According to r²SCAN, layered perovskite MoSr₂O₄ (#139) has a strongest hopping in the frontier d bands of 0.439 eV, a spread of the frontier d orbitals' levels of 0.05 eV, a width W of the frontier d bands of 3.76 eV and a dimensions in which the strong hoppings join the ions of 2.

According to r²SCAN, Mo₂Ba₃O₇ (#139) has a strongest hopping in the frontier d bands of 0.422 eV, a spread of the frontier d orbitals' levels of 0.19 eV, a width W of the frontier d bands of 3.36 eV and a dimensions in which the strong hoppings join the ions of 2.